First-principles data

Formula	Symmetry	Method	Minimal coincident interface area (MCIA) with Si(111) at 2% tolerance [Å²]	Misfit strain for the best simple lattice match to Si(111) [%]
O<sub>4</sub>Y<sub>2</sub>	P2<sub>1</sub>/c, No. 14	r²SCAN	180	2.7